Q: What does r²SCAN give for tetragonal Co2PtPd (P4/mmm, No. 123) (spins antiparallel between neighbouring (100) planes)?
A: The net magnetization is 0.00 μ_B/atom.

Q: What does rSCAN give for tetragonal SrFeAlSe4 (P4/nbm, No. 125) (external pressure of 2 GPa)?
A: The net magnetization is 0.71 μ_B/atom.

Task: estimate the HSEsol result for orthorhombic Ti2Mo5Co (Pmmm, No. 47) (+1% uniaxial strain parallel to [100]).
Answer: net magnetization 0.16 μ_B/atom

Q: What does HSE give for hexagonal PtRe2Se2Te4 (P-6m2, No. 187)?
A: The net magnetization is 0.25 μ_B/atom.

Task: estimate the GGA-PBEsol result for orthorhombic Cu3SeF8 (C222, No. 21).
Answer: net magnetization 0.08 μ_B/atom

Task: estimate the HSE result for Ni2SiO4 (Fd-3m) (at 20 GPa).
Answer: net magnetization 0.57 μ_B/atom

Q: What does DFT-LDA give for cubic CrFe4Rh (F-43m, No. 216) (ε_biax = +1.5% in the (001) plane) (remark: doubtful)?
A: The net magnetization is 0.85 μ_B/atom.

Task: estimate the vdW-DF2 result for orthorhombic MnNi2Al (Cmmm, No. 65) (with the lattice vectors of MnPt2Al).
Answer: net magnetization 1.11 μ_B/atom

Task: estimate the GGA-PBEsol result for orthorhombic Mn3Cu (Pmmn, No. 59) (with the lattice vectors of Ni3Cu) (remark: doubtful).
Answer: net magnetization 0.21 μ_B/atom

Task: estimate the HSE result for MnFeHfGe2 (I-4m2).
Answer: net magnetization 1.18 μ_B/atom

Q: What does GGA-PBEsol give for MnCrF6 (R-3) (on the lattice of CdCrF6)?
A: The net magnetization is 0.88 μ_B/atom.

Q: What does HSE give for ErOF (R-3m) (+2% biaxial strain in the (0001) plane)?
A: The net magnetization is 1.00 μ_B/atom.

Q: What does HSE give for monoclinic CsCrAs2S7 (C2, No. 5) (remark: not the ground state)?
A: The net magnetization is 0.27 μ_B/atom.

Task: estimate the DFT-LDA result for L12 Fe3Pt.
Answer: net magnetization 2.02 μ_B/atom
Experiment gives it a saturation moment per atom of 2.2 μB (Cu3Au (L1_2) type, ordered, extrapolated to 0 K, magnetization).

Task: estimate the GGA-PBEsol result for cubic MnCo2In (Fm-3m, No. 225) (with the lattice vectors of MnCo2Al).
Answer: net magnetization 1.03 μ_B/atom

Task: estimate the HISS result for tetragonal SmNiSi (I41md, No. 109).
Answer: net magnetization 1.71 μ_B/atom